silicon, gallium–boron defect pair (Ga<sub>Si</sub>–B<sub>Si</sub>), charge -1, spin 1/2, about C3v symmetry, nucleus: Ga with 1 B at 2.32 Å and 3 Si at 2.42 to 2.43 Å, part of the defect, 2.32 Å from the atom with the most spin by PBEsol on HSE06 geometries (remark: probably depends on the cell's size) → net spin on the atom (in its Voronoi cell) 0.064 electrons